Relaxed structures from a DFT study of these cases:
- W on Ga's site with added H near the interface of amorphous SiO2 on β-Ga2O3(-201)
- W on Ga's site near the interface of amorphous SiO2 on β-Ga2O3(-201)

They can include metastable forms and reference structures, such as a clean host or a free molecule. Learned potentials proposed many of the starting structures, and made any amorphous part.

A periodic cell (Ga59HO156Si33W, charge +3, net moment 1 μB), relaxed in r2SCAN:
250
Lattice="10.5862 0 0 0.3246 10.5813 0 0 0 27.0751" pbc="T T T"
Ga 7.996 0.599 0.343
Ga 4.101 6.813 0.282
Ga 10.269 2.899 0.61
Ga 1.763 4.767 0.676
O 9.775 1.122 0.836
O 3.508 5.169 0.891
O 5.817 7.169 0.895
O 8.057 9.402 0.885
O 8.982 6.551 1.054
O 2.067 0.348 1.21
O 1.412 3.051 1.161
Ga 6.379 8.84 1.247
O 10.772 8.894 1.255
O 6.959 1.638 1.416
O 3.041 7.995 1.371
O 4.116 2.394 1.477
O 6.3 4.492 1.468
O 5.144 10.113 1.496
O 9.09 3.857 1.591
O 0.849 5.963 1.717
Ga 4.561 4.098 2.214
Ga 9.038 8.458 2.244
Ga 0.148 0.093 2.252
Ga 5.32 1.218 2.301
Ga 7.449 3.244 2.281
Ga 6.585 6.122 2.33
Ga 2.474 2.103 2.401
Ga 1.479 7.557 2.4
Ga 3.52 9.617 2.362
Ga 9.701 5.463 2.521
O 7.195 8.008 2.962
O 0.788 1.516 3.336
O 1.709 9.321 3.315
O 9.526 10.057 3.26
O 3.484 0.744 3.439
O 5.789 2.884 3.448
O 2.993 3.671 3.443
O 5.094 5.686 3.418
O 10.046 7.297 3.412
O 7.967 5.332 3.457
O 6.337 0.137 3.658
O 8.508 2.311 3.693
O 4.503 8.575 3.687
O 10.693 4.411 3.787
O 2.296 6.573 3.821
Ga 8.027 0.615 4.126
Ga 10.225 2.693 4.174
Ga 1.839 4.837 4.202
Ga 4.035 6.894 4.23
Ga 6.181 9.058 4.203
Ga 5.597 3.085 5.234
Ga 1.553 9.427 5.18
Ga 3.399 0.955 5.258
Ga 7.794 5.204 5.277
Ga 9.954 7.317 5.255
O 5.061 1.436 5.898
O 7.257 3.57 5.933
O 1.017 7.807 5.902
O 3.198 9.877 5.882
O 0.071 0.027 6.029
O 7.883 0.71 6.043
O 9.447 5.685 5.956
O 8.746 8.504 5.995
O 2.248 2.152 6.069
O 10.079 2.824 6.078
O 4.462 4.25 6.109
O 1.677 4.944 6.103
O 6.607 6.392 6.051
O 3.868 7.051 6.104
O 6.019 9.165 6.06
Ga 6.098 0.356 7.046
Ga 0.689 1.574 7.046
Ga 7.226 7.91 7.037
Ga 9.409 10.041 6.986
Ga 8.315 2.45 7.06
Ga 2.886 3.677 7.062
Ga 10.511 4.56 7.094
Ga 5.064 5.795 7.062
Ga 2.09 6.685 7.052
Ga 4.247 8.813 7.067
O 7.614 9.659 8.041
O 9.495 1.222 8.091
O 1.104 3.331 8.138
O 3.29 5.44 8.098
O 5.478 7.571 8.089
O 2.716 8.206 8.142
O 6.771 1.835 8.192
O 8.954 3.957 8.208
O 0.56 6.083 8.199
O 4.898 10.342 8.165
O 1.681 0.529 8.335
O 10.366 8.961 8.299
O 3.882 2.64 8.379
O 6.059 4.79 8.427
O 8.217 6.865 8.374
Ga 9.931 7.272 8.845
Ga 1.496 9.414 8.757
Ga 3.374 0.953 8.916
Ga 5.588 3.068 8.857
Ga 7.783 5.165 8.904
Ga 7.494 9.834 9.826
Ga 9.313 1.425 9.926
Ga 3.066 5.569 9.898
Ga 5.263 7.744 9.879
Ga 0.966 3.439 9.98
O 9.159 10.304 10.419
O 7.011 8.114 10.525
O 0.391 1.824 10.608
O 2.618 3.936 10.613
O 4.696 6.114 10.586
O 1.307 9.481 10.636
O 4.231 8.951 10.749
O 3.174 1.148 10.775
O 5.516 3.225 10.764
O 2.013 6.84 10.759
O 9.731 7.327 10.786
O 10.385 4.601 10.927
O 7.645 5.29 10.855
O 8.172 2.484 10.983
O 6.204 0.186 11.105
Ga 2.618 8.475 11.633
Ga 10.266 9.269 11.571
Ga 5.688 4.853 11.677
Ga 0.539 6.179 11.693
Ga 1.459 0.782 11.879
Ga 8.851 3.982 11.882
W 7.927 7.076 11.941
Ga 6.514 2.033 11.972
Ga 3.565 2.824 11.956
H 4.142 6.795 12.046
Ga 4.571 10.507 11.995
O 6.245 6.428 12.537
O 8.647 8.819 12.462
O 10.413 0.174 12.685
O 4.821 1.61 12.736
O 2.874 10.013 12.692
Ga 7.268 9.984 12.748
O 4.219 4.437 12.833
O 0.669 7.868 12.843
O 1.979 2.324 12.926
O 3.768 7.202 12.879
O 1.481 5.176 13.001
O 9.066 5.818 13.015
O 6.981 3.715 13.165
O 7.553 0.989 13.3
O 9.738 3.031 13.337
O 5.66 9.392 13.265
Ga 9.314 1.262 13.596
Ga 0.886 3.564 13.713
Ga 3.13 5.638 13.728
Ga 5.576 7.683 13.863
O 7.532 7.487 14.113
Si 0.614 7.873 14.481
Si 8.598 6.346 14.554
Si 6.984 3.795 14.836
O 1.764 6.848 15.015
O 0.887 9.369 14.969
O 9.869 7.154 15.13
O 7.925 5.08 15.265
O 0.737 4.236 15.412
O 4.792 7.2 15.375
O 9.357 0.534 15.486
O 7.621 2.46 15.5
O 5.513 3.99 15.492
O 3.168 5.13 15.672
Si 1.528 5.501 15.978
Si 0.558 10.447 16.122
O 1.227 1.121 16.297
Si 8.107 1.233 16.421
O 3.267 2.761 16.384
Si 4.21 4.056 16.44
Si 4.838 7.99 16.774
O 3.891 9.323 16.825
O 6.935 0.236 16.867
O 6.397 8.412 17.041
Si 2.192 1.986 17.32
O 0.967 5.984 17.367
O 0.423 9.582 17.447
O 8.965 1.684 17.683
O 4.494 4.523 17.954
O 4.251 7.076 17.975
Si 6.787 9.681 17.983
O 3.134 1.045 18.199
O 8.143 4.097 18.165
O 1.351 2.938 18.313
Si 3.827 10.074 18.288
O 9.147 6.391 18.682
Si 4.887 5.865 18.84
O 6.488 6.076 18.769
Si 10.765 6.266 18.777
O 5.391 10.007 18.789
Si 8.497 2.688 18.869
Si 0.955 9.223 18.963
O 8.019 9.405 18.987
Si 7.914 5.414 19.097
O 2.549 9.466 19.097
O 0.735 7.668 19.292
O 7.116 2.135 19.504
Si 0.674 3.422 19.735
O 0.574 5.036 19.72
O 9.773 2.786 19.843
O 10.511 10.104 19.852
O 4.313 5.886 20.337
Si 8.97 9.731 20.285
O 7.901 4.922 20.627
Si 6.894 1.528 21.011
O 1.493 3.021 21.033
O 7.988 0.357 21.098
O 5.393 0.953 21.16
O 9.111 8.488 21.302
O 3.267 10.312 21.707
O 7.316 2.696 22.036
Si 7.293 4.316 22.02
Si 4.391 5.579 21.962
Si 4.126 0.801 22.164
O 5.733 4.7 22.153
O 3.026 4.79 22.347
O 3.533 2.272 22.366
Si 2.336 3.33 22.386
O 0.879 8.787 22.534
Si 9.824 8.621 22.769
Si 2.151 9.782 22.829
O 4.52 6.871 22.931
O 8.26 4.888 23.166
O 1.179 0.577 23.347
O 9.25 9.974 23.474
O 4.694 0.354 23.605
O 9.331 7.309 23.577
O 1.379 3.12 23.702
O 3.08 9.177 24
Si 8.262 6.196 24.123
O 6.731 6.636 24.236
Si 0.855 1.743 24.39
Si 5.209 7.131 24.415
Si 4.415 9.869 24.645
O 9.857 1.605 24.702
O 5.473 8.691 24.832
Si 8.959 0.228 24.858
O 7.636 0.689 25.637
O 8.703 5.782 25.608
O 4.265 6.536 25.574
O 1.567 1.482 25.846
O 9.922 9.708 25.893
O 3.719 0.003 26.056
O 0.239 7.231 26.305
O 1.807 9.396 26.316
Si 2.227 0.217 26.636
O 10.714 4.637 26.708
Si 9.784 6.046 26.748
Si 0.375 8.79 26.668

A periodic cell (Ga59HO156Si33W, charge +2, net moment 2 μB), relaxed in r2SCAN:
250
Lattice="10.5862 0 0 0.3246 10.5813 0 0 0 27.0751" pbc="T T T"
Ga 4.098 6.835 0.293
Ga 7.992 0.612 0.354
Ga 10.264 2.912 0.627
Ga 1.76 4.78 0.685
O 9.775 1.132 0.836
O 3.508 5.182 0.877
O 5.817 7.187 0.897
O 8.052 9.415 0.888
O 1.416 3.055 1.147
O 8.973 6.562 1.054
O 2.066 0.353 1.212
Ga 6.376 8.855 1.28
O 10.768 8.905 1.259
O 6.948 1.655 1.412
O 3.035 8.012 1.374
O 4.113 2.404 1.478
O 6.295 4.502 1.466
O 5.137 10.129 1.504
O 9.077 3.877 1.582
O 0.839 5.986 1.705
Ga 4.557 4.11 2.217
Ga 0.147 0.103 2.263
Ga 5.316 1.231 2.316
Ga 7.443 3.257 2.29
Ga 6.582 6.131 2.332
Ga 9.034 8.473 2.255
Ga 2.472 2.115 2.405
Ga 1.477 7.569 2.413
Ga 3.52 9.628 2.382
Ga 9.693 5.479 2.53
O 7.195 8.02 2.969
O 0.785 1.534 3.329
O 1.707 9.335 3.321
O 9.523 10.071 3.261
O 3.482 0.758 3.446
O 2.986 3.689 3.43
O 5.086 5.699 3.409
O 10.043 7.308 3.414
O 5.784 2.895 3.451
O 7.958 5.341 3.458
O 6.345 0.137 3.649
O 8.514 2.314 3.676
O 4.514 8.576 3.682
O 10.699 4.413 3.763
O 2.304 6.574 3.809
Ga 8.027 0.627 4.143
Ga 10.222 2.704 4.187
Ga 1.836 4.846 4.214
Ga 4.038 6.902 4.247
Ga 6.184 9.068 4.227
Ga 5.592 3.1 5.244
Ga 1.548 9.444 5.196
Ga 3.397 0.965 5.273
Ga 7.782 5.226 5.287
Ga 9.943 7.337 5.266
O 5.066 1.442 5.887
O 7.26 3.577 5.912
O 9.448 5.691 5.933
O 1.018 7.812 5.882
O 3.204 9.88 5.875
O 0.06 0.049 6.019
O 7.88 0.73 6.043
O 6.594 6.416 6.044
O 8.732 8.523 5.991
O 2.241 2.167 6.061
O 10.075 2.84 6.075
O 4.453 4.271 6.098
O 1.668 4.954 6.096
O 3.861 7.063 6.108
O 6.013 9.18 6.07
Ga 9.4 10.059 7
Ga 6.093 0.374 7.064
Ga 0.682 1.591 7.056
Ga 8.305 2.472 7.073
Ga 2.881 3.692 7.069
Ga 10.499 4.577 7.102
Ga 5.057 5.812 7.082
Ga 2.08 6.697 7.059
Ga 7.217 7.924 7.062
Ga 4.242 8.823 7.092
O 7.616 9.683 8.039
O 9.493 1.243 8.091
O 1.1 3.34 8.132
O 3.272 5.443 8.09
O 5.467 7.583 8.099
O 2.7 8.221 8.133
O 6.761 1.861 8.187
O 8.944 3.978 8.195
O 0.547 6.102 8.176
O 4.889 10.361 8.16
O 1.686 0.534 8.321
O 10.375 8.969 8.275
O 3.886 2.645 8.367
O 6.071 4.789 8.401
O 8.225 6.865 8.366
Ga 1.492 9.428 8.782
Ga 3.37 0.966 8.929
Ga 5.581 3.086 8.887
Ga 7.779 5.175 8.94
Ga 9.934 7.291 8.862
Ga 7.494 9.833 9.84
Ga 9.312 1.436 9.938
Ga 3.047 5.575 9.901
Ga 5.273 7.74 9.92
Ga 0.968 3.439 9.983
O 9.17 10.31 10.394
O 4.689 6.086 10.526
O 6.997 8.153 10.5
O 0.403 1.815 10.593
O 2.624 3.928 10.6
O 1.303 9.495 10.647
O 1.987 6.835 10.748
O 3.178 1.152 10.776
O 5.511 3.243 10.78
O 9.774 7.357 10.774
O 4.206 8.954 10.75
O 10.385 4.596 10.893
O 7.636 5.262 10.865
O 8.181 2.487 11.001
O 6.2 0.212 11.105
Ga 10.248 9.278 11.582
Ga 5.69 4.895 11.695
Ga 0.509 6.175 11.704
Ga 2.598 8.468 11.654
Ga 1.468 0.784 11.88
Ga 8.853 4.007 11.895
W 7.965 7.09 11.922
Ga 6.508 2.045 11.986
Ga 3.573 2.831 11.957
Ga 4.576 10.497 12.01
H 4.149 6.838 12.081
O 6.143 6.491 12.499
O 8.684 8.881 12.533
O 10.428 0.186 12.688
O 4.812 1.613 12.745
O 2.874 10.024 12.701
Ga 7.275 9.983 12.74
O 4.212 4.437 12.841
O 0.702 7.878 12.841
O 1.983 2.329 12.923
O 3.708 7.227 12.879
O 1.477 5.17 12.999
O 9.176 5.739 12.991
O 6.971 3.712 13.177
O 7.537 1.002 13.314
O 9.742 3.02 13.345
O 5.67 9.399 13.291
Ga 9.301 1.259 13.568
Ga 0.883 3.562 13.708
Ga 3.124 5.646 13.707
Ga 5.635 7.663 13.849
O 7.574 7.41 14.085
Si 8.654 6.283 14.493
Si 0.624 7.866 14.472
Si 6.996 3.793 14.837
O 1.785 6.854 15.016
O 0.891 9.36 14.979
O 9.898 7.117 15.113
O 7.975 5.044 15.258
O 0.755 4.23 15.418
O 4.813 7.217 15.363
O 9.356 0.527 15.491
O 7.607 2.452 15.518
O 5.531 4.003 15.514
O 3.178 5.134 15.679
Si 1.539 5.505 15.967
Si 0.555 10.446 16.114
O 1.228 1.12 16.298
Si 8.108 1.224 16.415
O 3.28 2.76 16.395
Si 4.217 4.062 16.439
Si 4.846 7.995 16.759
O 3.902 9.332 16.824
O 6.936 0.233 16.88
O 6.401 8.409 17.063
Si 2.193 1.987 17.314
O 0.977 5.987 17.362
O 0.424 9.594 17.452
O 8.958 1.676 17.688
O 4.491 4.525 17.962
O 4.252 7.082 17.963
Si 6.787 9.684 17.991
O 3.122 1.043 18.209
O 8.133 4.098 18.164
O 1.349 2.937 18.314
Si 3.83 10.075 18.286
O 9.146 6.393 18.672
Si 4.883 5.873 18.83
O 6.485 6.082 18.778
Si 10.765 6.269 18.759
O 5.391 10.017 18.8
Si 8.489 2.687 18.862
Si 0.96 9.223 18.957
O 8.017 9.415 19.005
Si 7.914 5.419 19.089
O 2.556 9.456 19.098
O 0.73 7.67 19.289
O 7.11 2.142 19.511
Si 0.664 3.428 19.724
O 0.565 5.041 19.711
O 9.764 2.791 19.839
O 10.525 10.102 19.861
O 4.309 5.902 20.331
Si 8.981 9.741 20.288
O 7.91 4.933 20.624
Si 6.908 1.532 21.018
O 1.469 3.037 21.036
O 8.02 0.379 21.103
O 5.42 0.929 21.185
O 9.111 8.501 21.312
O 3.28 10.305 21.709
O 7.317 2.708 22.041
Si 7.298 4.328 22.013
Si 4.393 5.59 21.95
O 5.737 4.714 22.144
Si 4.129 0.808 22.159
O 3.54 2.287 22.301
O 3.03 4.798 22.34
Si 2.338 3.338 22.369
O 0.881 8.79 22.543
Si 9.824 8.632 22.777
Si 2.155 9.784 22.827
O 4.52 6.878 22.925
O 8.262 4.899 23.163
O 1.186 0.586 23.328
O 9.258 9.987 23.483
O 4.655 0.408 23.63
O 9.325 7.322 23.585
O 1.408 3.119 23.702
O 3.079 9.185 24.006
Si 8.262 6.201 24.129
O 6.727 6.629 24.241
Si 0.877 1.742 24.389
Si 5.211 7.149 24.406
Si 4.415 9.88 24.646
O 9.88 1.611 24.707
O 5.498 8.716 24.773
Si 8.97 0.242 24.868
O 7.649 0.713 25.642
O 8.703 5.786 25.611
O 4.264 6.59 25.577
O 1.603 1.472 25.831
O 9.922 9.716 25.899
O 4.056 10.553 26.078
O 0.229 7.241 26.302
O 1.803 9.397 26.316
Si 2.236 0.208 26.646
O 10.713 4.646 26.71
Si 0.371 8.796 26.677
Si 9.781 6.052 26.757

A periodic cell (Ga59HO156Si33W, charge +1, net moment 3 μB), relaxed in r2SCAN:
250
Lattice="10.5862 0 0 0.3246 10.5813 0 0 0 27.0751" pbc="T T T"
Ga 4.108 6.847 0.296
Ga 8.007 0.609 0.365
Ga 10.28 2.904 0.626
Ga 1.773 4.779 0.679
O 9.796 1.122 0.836
O 3.525 5.181 0.855
O 5.834 7.185 0.895
O 8.064 9.41 0.892
O 8.976 6.543 1.046
O 1.438 3.049 1.129
O 2.078 0.346 1.218
Ga 6.389 8.851 1.297
O 10.77 8.897 1.258
O 6.964 1.652 1.42
O 3.048 8.014 1.378
O 4.134 2.397 1.476
O 6.314 4.489 1.46
O 5.153 10.127 1.513
O 9.094 3.866 1.582
O 0.849 5.988 1.688
Ga 4.575 4.105 2.212
Ga 0.167 0.096 2.268
Ga 5.334 1.226 2.33
Ga 7.463 3.251 2.303
Ga 6.606 6.12 2.321
Ga 9.049 8.474 2.264
Ga 2.491 2.111 2.401
Ga 1.488 7.563 2.415
Ga 3.538 9.625 2.397
Ga 9.712 5.471 2.526
O 7.216 8.009 2.969
O 0.807 1.534 3.321
O 1.72 9.329 3.318
O 9.542 10.067 3.264
O 3.506 0.757 3.449
O 3.005 3.686 3.414
O 5.104 5.691 3.392
O 10.056 7.299 3.41
O 5.803 2.886 3.459
O 7.976 5.326 3.452
O 6.375 0.119 3.645
O 8.541 2.304 3.676
O 0.143 4.402 3.75
O 4.544 8.562 3.674
O 2.325 6.555 3.789
Ga 8.049 0.621 4.16
Ga 10.247 2.697 4.196
Ga 1.863 4.832 4.225
Ga 4.056 6.888 4.237
Ga 6.211 9.055 4.239
Ga 1.551 9.44 5.202
Ga 3.427 0.953 5.284
Ga 5.619 3.082 5.259
Ga 7.805 5.224 5.287
Ga 9.958 7.328 5.27
O 3.221 9.861 5.842
O 5.103 1.417 5.887
O 7.288 3.574 5.904
O 9.48 5.67 5.915
O 1.044 7.792 5.856
O 0.069 0.054 6.004
O 7.904 0.734 6.048
O 8.749 8.513 5.997
O 2.274 2.155 6.069
O 10.111 2.831 6.077
O 4.472 4.251 6.098
O 1.712 4.929 6.099
O 6.62 6.406 6.05
O 3.874 7.032 6.089
O 6.033 9.162 6.072
Ga 2.107 6.68 7.05
Ga 9.411 10.054 7.021
Ga 6.116 0.37 7.104
Ga 0.721 1.569 7.07
Ga 8.324 2.468 7.074
Ga 2.92 3.663 7.104
Ga 10.531 4.555 7.101
Ga 5.083 5.787 7.082
Ga 7.235 7.929 7.093
Ga 4.252 8.81 7.058
O 9.524 1.237 8.081
O 1.133 3.327 8.146
O 3.318 5.429 8.113
O 0.577 6.086 8.133
O 5.459 7.547 8.065
O 2.723 8.202 8.105
O 7.641 9.7 8.056
O 4.889 10.334 8.133
O 6.795 1.888 8.195
O 8.966 3.961 8.188
O 10.434 8.97 8.242
O 1.727 0.506 8.32
O 3.932 2.611 8.388
O 6.053 4.778 8.443
O 8.254 6.832 8.352
Ga 9.975 7.291 8.809
Ga 1.544 9.402 8.831
Ga 7.782 5.144 8.932
Ga 3.405 0.935 8.983
Ga 5.603 3.062 8.991
Ga 5.228 7.859 9.847
Ga 9.37 1.373 9.92
Ga 3.068 5.553 9.916
Ga 7.428 9.932 9.905
Ga 0.991 3.431 10.011
O 6.908 8.25 10.393
O 9.159 10.284 10.386
O 0.423 1.805 10.594
O 2.655 3.916 10.608
O 4.701 6.178 10.656
O 2.021 6.812 10.729
O 9.905 7.377 10.679
O 4.121 8.997 10.675
O 1.34 9.482 10.674
O 5.956 0.422 10.813
O 3.15 1.17 10.802
O 7.62 5.041 10.835
O 5.548 3.212 10.867
O 10.391 4.603 10.889
O 8.327 2.269 11.291
H 4.352 6.561 11.543
W 8.003 7.008 11.583
Ga 10.255 9.23 11.565
Ga 0.539 6.184 11.696
Ga 2.639 8.419 11.75
Ga 1.508 0.729 11.911
Ga 8.879 4.063 11.949
Ga 6.425 1.808 12.031
Ga 3.564 2.803 12.009
Ga 5.837 4.734 11.982
Ga 4.658 10.463 11.978
O 8.713 8.722 12.471
O 10.413 0.174 12.65
O 6.338 6.376 12.671
O 2.938 10.01 12.727
O 4.754 1.572 12.832
O 3.737 7.199 12.843
O 0.761 7.868 12.819
O 1.951 2.319 12.933
O 4.19 4.413 12.885
Ga 9.138 1.381 12.969
O 1.454 5.152 13.006
O 9.044 5.839 12.979
O 6.932 3.616 13.235
O 5.723 9.347 13.162
O 7.482 0.74 13.373
O 9.717 3.074 13.363
Ga 7.496 9.506 13.555
Ga 3.101 5.695 13.675
Ga 5.431 7.624 13.736
Ga 0.871 3.54 13.755
Si 8.44 6.524 14.421
O 7.394 7.804 14.506
Si 0.586 7.883 14.452
Si 6.975 3.832 14.89
O 0.884 9.373 14.946
O 1.706 6.845 15.029
O 9.801 7.212 15.014
O 7.793 5.227 15.174
O 4.732 7.259 15.357
O 7.659 2.519 15.549
O 0.732 4.208 15.454
O 9.242 0.356 15.613
O 5.493 3.959 15.56
O 3.142 5.139 15.685
Si 1.503 5.502 15.972
Si 0.477 10.419 16.105
O 1.119 1.133 16.302
Si 8.093 1.223 16.409
O 3.205 2.761 16.424
Si 4.158 4.056 16.45
Si 4.791 8.024 16.748
O 3.847 9.363 16.843
O 6.833 0.314 16.877
O 6.326 8.46 17.106
Si 2.087 1.989 17.311
O 0.93 5.988 17.368
O 0.497 9.519 17.433
O 8.891 1.675 17.727
O 4.433 4.532 17.974
O 4.199 7.099 17.955
Si 6.717 9.757 17.989
O 2.987 1.043 18.236
O 8.087 4.124 18.153
O 1.261 2.952 18.323
Si 3.773 10.096 18.305
O 9.102 6.424 18.668
Si 4.835 5.891 18.81
O 6.438 6.103 18.76
Si 10.721 6.279 18.759
O 5.333 10.099 18.818
Si 8.422 2.711 18.86
Si 0.964 9.198 18.953
O 7.964 9.49 18.997
Si 7.868 5.449 19.069
O 2.555 9.421 19.158
O 0.704 7.657 19.327
O 7.036 2.201 19.535
Si 0.586 3.442 19.729
O 0.498 5.054 19.725
O 10.515 10.107 19.821
O 9.682 2.822 19.861
O 4.284 5.92 20.326
Si 8.968 9.787 20.252
O 7.86 4.968 20.611
Si 6.905 1.56 21.031
O 8.058 0.446 21.081
O 1.384 3.062 21.055
O 5.449 0.897 21.248
O 9.076 8.554 21.297
O 3.283 10.306 21.713
Si 4.369 5.603 21.935
Si 7.273 4.355 22
O 7.301 2.736 22.061
Si 4.111 0.831 22.155
O 3.523 2.316 22.19
O 5.71 4.728 22.152
Si 2.315 3.354 22.341
O 3.003 4.816 22.331
O 0.862 8.808 22.526
Si 9.801 8.669 22.753
Si 2.142 9.794 22.814
O 4.501 6.89 22.915
O 8.249 4.934 23.141
O 1.171 0.599 23.306
O 9.256 10.025 23.479
O 9.3 7.362 23.569
O 4.555 0.507 23.674
O 1.443 3.117 23.715
O 3.051 9.2 24.009
Si 8.254 6.226 24.115
O 6.717 6.641 24.253
Si 0.902 1.741 24.391
Si 5.206 7.183 24.379
Si 4.392 9.899 24.635
O 9.908 1.62 24.74
O 5.51 8.763 24.668
Si 8.982 0.256 24.875
O 8.716 5.793 25.587
O 4.264 6.666 25.573
O 7.665 0.73 25.654
O 1.649 1.449 25.818
O 9.92 9.708 25.892
O 4.07 10.494 26.11
O 0.23 7.236 26.296
O 1.799 9.387 26.325
Si 2.25 0.186 26.656
O 10.719 4.639 26.702
Si 9.784 6.043 26.747
Si 0.366 8.789 26.677
